Simulation summary

- the gas-phase dissociative ionization e⁻ + GaMe2(hmds) → GaMe2⁺ + hmds + 2 e⁻, hmds: bis(trimethylsilyl)amido: PBE0-D3(BJ)//ωB97X-D3(BJ) (remark: not checked against measurements) reaction threshold energy from thermochemistry at 0 K 9.91 eV
- gas-phase dissociative ionization e⁻ + YCl2(OtBu) → YCl(OtBu) + Cl⁺ + 2 e⁻: B2GP-PLYP-D3(BJ)//ωB97X-D3(BJ) (remark: not checked against measurements) reaction threshold energy from thermochemistry at 0 K 18.12 eV
- gas-phase dissociative electron attachment e⁻ + Ti(NMe2)3(OSiH3) → Ti(NMe2)3 + SiH3O⁻: PBE0-D3(BJ)//ωB97X-D3(BJ) (remark: not checked against measurements) reaction threshold energy from thermochemistry at 0 K 2.16 eV
- the gas-phase dissociative electron attachment e⁻ + VPhCl3 → VPhCl2 + Cl⁻: B2GP-PLYP-D3(BJ)//ωB97X-D3(BJ) (remark: not checked against measurements) reaction threshold energy from thermochemistry at 0 K 0.15 eV
- gas-phase dissociative ionization e⁻ + NbCl4(NEtMe) → NbCl3(NEtMe) + Cl⁺ + 2 e⁻: PBE0-D3(BJ)//ωB97X-D3(BJ) (remark: not checked against measurements) reaction threshold energy from thermochemistry at 0 K 16.00 eV
- gas-phase dissociative electron attachment e⁻ + MgH(NEt2) → Mg(NEt2)⁻ + H: ωB97M-V//ωB97X-D3(BJ) (remark: not checked against measurements) reaction threshold energy from thermochemistry at 0 K 2.03 eV
- gas-phase ion-pair dissociation e⁻ + ReBr5 → ReBr4⁺ + Br⁻ + e⁻: CCSD(T)//ωB97X-D3(BJ) (remark: not checked against measurements) reaction threshold energy from thermochemistry at 0 K 6.60 eV
- the gas-phase dissociative ionization e⁻ + Cu(thd)2 → Cu(thd) + thd⁺ (rearranged) + 2 e⁻, thd: 2,2,6,6-tetramethyl-3,5-heptanedionato: r2SCAN-D4//ωB97X-D3(BJ) (remark: not checked against measurements) reaction threshold energy from thermochemistry at 0 K 9.73 eV
- gas-phase dissociative electron attachment e⁻ + RhCp(vtms)(CO) → RhCp(vtms)⁻ (rearranged) + CO, vtms: vinyltrimethylsilane: PBE0-D3(BJ)//ωB97X-D3(BJ) (remark: not checked against measurements) reaction threshold energy from thermochemistry at 0 K 0.87 eV
- gas-phase dissociative ionization e⁻ + TeCl(OSiMe3) → TeCl + OSiMe3⁺ (rearranged) + 2 e⁻: B2GP-PLYP-D3(BJ)//ωB97X-D3(BJ) (remark: not checked against measurements) reaction threshold energy from thermochemistry at 0 K 8.82 eV
- gas-phase dissociative ionization e⁻ + Mo(C2Me2)(CO)5 → Mo(C2Me2)(CO)4 + CO⁺ + 2 e⁻, C2Me2: 2-butyne: PBE0-D3(BJ)//ωB97X-D3(BJ) (remark: not checked against measurements) reaction threshold energy from thermochemistry at 0 K 14.95 eV
- gas-phase dissociative ionization e⁻ + MoCl2(PMe3) → MoCl(PMe3) + Cl⁺ + 2 e⁻: CCSD(T)//ωB97X-D3(BJ) (remark: not checked against measurements) reaction threshold energy from thermochemistry at 0 K 16.90 eV